DFT results

| Compound | Space group | Case | Theory | Remark | Result |
|---|---|---|---|---|---|
| Ag | Fm-3m | interstitial S | RPBE | not checked against measurements | site energy of S relative to its most favourable site, E$_{f}$ − E$_{f}$,min 1.05 eV |
| copper | Fm$\bar{3}$m | S$_\text{Cu}$ | r2SCAN meta-GGA | not checked against measurements | site energy of S relative to its most favourable site, E$_{f}$ − E$_{f}$,min 0.00 eV |
| titanium disilicide | Fddd | S$_\text{Si}$, axes labelled so that c > b > a | r2SCAN meta-GGA | not checked against measurements | defect formation energy relative to the lowest-energy S site at the Ti-rich limit where a native defect becomes spontaneous 0.00 eV; defect formation energy relative to the lowest-energy S site at the Si-rich limit where a native defect becomes spontaneous 0.00 eV; ΔE$_{f}$ relative to the most stable S site (midpoint chemical potentials) 0.00 eV |
| ruthenium | P6$_{3}$/mmc | S$_\text{Ru}$ | r2SCAN meta-GGA | not checked against measurements | site energy of S relative to its most favourable site, E$_{f}$ − E$_{f}$,min 0.00 eV |
| Al3Sc | Pm-3m | interstitial S | RPBE | not checked against measurements; a host atom left its site as it relaxed; may not be converged with the cell's size | defect formation energy relative to the lowest-energy S site at the Al-rich limit where a native defect becomes spontaneous 1.62 eV; defect formation energy relative to the lowest-energy S site at the Sc-rich limit where a native defect becomes spontaneous 1.96 eV; ΔE$_{f}$ relative to the most stable S site (midpoint chemical potentials) 1.59 eV |
| CoSi2 | Fm-3m | interstitial S | RPBE | not checked against measurements | defect formation energy relative to the lowest-energy S site at the Co-rich limit where a native defect becomes spontaneous 2.71 eV; defect formation energy relative to the lowest-energy S site at the Si-rich limit where a native defect becomes spontaneous 2.95 eV; ΔE$_{f}$ relative to the most stable S site (midpoint chemical potentials) 2.49 eV |
| molybdenum disilicide | I4/mmm | S$_\text{Si}$ | DFT (PBEsol) | not checked against measurements | defect formation energy relative to the lowest-energy S site at the Mo-rich limit where a native defect becomes spontaneous 0.00 eV; defect formation energy relative to the lowest-energy S site at the Si-rich limit where a native defect becomes spontaneous 1.09 eV; ΔE$_{f}$ relative to the most stable S site (midpoint chemical potentials) 0.00 eV |
| tantalum | Im$\bar{3}$m | off-center S_Ta | RPBE | not checked against measurements | site energy of S relative to its most favourable site, E$_{f}$ − E$_{f}$,min 0.49 eV |